First-principles data

When hexagonal TiZn2 [P6_3/mmc] is calculated with DFT (PBE), the lattice parameter along the a axis is 5.079 Å, the unit cell dimension c is 8.170 Å, the mass density is 6.501 g cm⁻³ and the mean NN distance is 2.636 Å. Experiment gives it a = 5.064, c = 8.21 Å (MgZn2 type (C14), X-ray diffraction).
When tetragonal TlAlAs2 [P4/mmm] is calculated with DFT (PBEsol), the lattice parameter along the a axis is 3.522 Å, the unit cell dimension c is 6.885 Å, the mass density is 7.412 g cm⁻³, the mean NN distance is 2.782 Å, the d_min(Al–first shell) is 2.789 Å and the longest Al bond length in the first coordination shell is 2.789 Å.
When rhombohedral Ga2NAs [R3m] (uniaxially strained by +1.5% along [1-100]) is calculated with DFT (PBE), the lattice parameter along the a axis is 3.671 Å, the unit cell dimension c is 18.24 Å, the mass density is 5.403 g cm⁻³, the mean NN distance is 2.116 Å, the d_min(Ga–first shell) is 1.966 Å and the longest Ga bond length in the first coordination shell is 2.207 Å.
When hexagonal Co2MoVP4 [P-6m2] (uniaxially strained by -1.5% along [0001]) is calculated with DFT-LDA, the lattice parameter along the a axis is 3.251 Å, the unit cell dimension c is 10.75 Å, the mass density is 6.558 g cm⁻³, the mean NN distance is 2.261 Å, the d_min(Mo–first shell) is 2.444 Å and the longest Mo bond length in the first coordination shell is 2.710 Å.
We ran DFT (PBE) on monoclinic La2VGe6 [C2/m] and found that its lattice parameter along the a axis is 8.636 Å, its lattice parameter b is 8.838 Å, its unit cell dimension c is 10.44 Å and its lattice angle β of the conventional cell is 102.0 °.
When monoclinic CuC5N3H4S [P2_1] (under 6 GPa) is calculated with r2SCAN+D3(BJ), the lattice parameter along the a axis is 3.411 Å, the lattice parameter b is 10.15 Å, the unit cell dimension c is 7.740 Å, the mass density is 2.567 g cm⁻³, the mean NN distance is 1.222 Å and the d_min(S–first shell) is 1.621 Å.
When tetragonal CdZn4Se5 [I-4m2] is calculated with DFT (PBEsol), the lattice parameter along the a axis is 4.040 Å, the unit cell dimension c is 28.78 Å, the mass density is 5.435 g cm⁻³ and the mean NN distance is 2.464 Å.
When Ru2Rh [C2/c] is calculated with DFT-LDA, the lattice parameter along the a axis is 8.023 Å, the lattice parameter b is 4.635 Å, the unit cell dimension c is 5.018 Å, the mass density is 12.86 g cm⁻³, the mean NN distance is 2.617 Å and the lattice angle β of the conventional cell is 122.4 °.
When GeHf2O6 [C222] (+1% biaxial strain in the (100) plane) is calculated with DFT (PBE), the lattice parameter along the a axis is 5.956 Å, the lattice parameter b is 10.22 Å, the unit cell dimension c is 6.597 Å, the mass density is 4.345 g cm⁻³, the mean NN distance is 1.842 Å and the d_min(Ge–first shell) is 1.760 Å.
We ran DFT (PBE) on monoclinic Ca11Zn4Fe2As12 [C2/m] and found that its lattice parameter along the a axis is 29.47 Å, its lattice parameter b is 4.247 Å, its unit cell dimension c is 11.32 Å and its lattice angle β of the conventional cell is 109.4 °.
We ran DFT (PBEsol) on bcc Fe and found that its lattice parameter along the a axis is 2.794 Å, its mass density is 8.503 g cm⁻³ and its mean NN distance is 2.420 Å. In the lab, it shows a = 2.86 Å and a density of 7.86 g/cm³ (α (bcc)).
We ran PBE+U on orthorhombic Sc2V3BiO9 [Cmc2_1] and found that its lattice parameter along the a axis is 10.35 Å, its lattice parameter b is 5.960 Å and its unit cell dimension c is 12.09 Å.